First-principles data

crystal, space group, case, functional, surface energy [J/m²]
RbF·H2O, Pnma, "(011) surface, ending in H over O, H and Rb", r2SCAN, 0.25
K2 Te3 (1 0 0) surface, "Pnma, orthorhombic", "Te-terminated, with K2Te beneath", r2SCAN+rVV10, 0.39
Cu2 O5 W1 (1 0 0) surface, "C2/m, monoclinic", "terminated by 2 O, with Cu beneath", r2SCAN, 0.60
YCr2Si2, I4/mmm, "(001) surface, ending in half a plane of Y over Si", r2SCAN, 2.07
C2 Cu1 N2 S2 (0 0 1) surface, "P-1, triclinic", "S-terminated, with C beneath", r2SCAN+rVV10, 0.12
Cu1 La4 Li1 O8 (1 3 1) surface, "Cmmm, orthorhombic", "terminated by half a plane of O, with 2 La beneath", r2SCAN, 1.16
Ti1 W1 (0 1 1) surface, "Pmmn, orthorhombic", "Ti1 W1-terminated, with Ti1 W1 beneath", r2SCAN, 2.92
In3 Rh3 Zn1 (01-12) surface, "R-3m, rhombohedral", "terminated by half a plane of RhZnIn, with Rh2In2 beneath", r2SCAN, 1.30
Al4 Ge1 Ir1 (0 0 1) surface, "I41/amd, tetragonal", "terminated by half a plane of Al, with IrGe beneath", r2SCAN, 1.77
In3 Se4 (0001) surface, "R-3m, rhombohedral", "Se-terminated, with In beneath", r2SCAN+rVV10, 0.14
Ga1 La1 O1 Se2 (0 1 0) surface, "Pca21, orthorhombic", "Se-terminated, with Ga beneath", r2SCAN, 0.33
Ca2 O12 Si4 Zr1 (0 1 0) surface, "P21/m, monoclinic", "terminated by half a plane of CaO2, with Si2O beneath", r2SCAN, 1.63
Dy2 O7 Sn2 (1 1 0) surface, "Fd-3m, cubic", "terminated by half a plane of O, with half a plane of DySn, half a plane of O and DySnO3 beneath", r2SCAN, 1.42
Na4 O5 U1 (1 0 0) surface, "I4/m, tetragonal", "Na-terminated, with O and Na beneath", r2SCAN, 0.81
Hf1 Se3 (0 1 0) surface, "Cmcm, orthorhombic", "terminated by 2 Se, with Hf beneath", r2SCAN+rVV10, 0.15
Ga1 Zr5 (0 1 0) surface, "Cmmm, orthorhombic", "terminated by 2 Zr, with ZrGa beneath", r2SCAN, 1.72